[r²SCAN] orthorhombic zinc silicon nitride, (210) surface (remark: may be polar): surface energy = 2.31 J m-2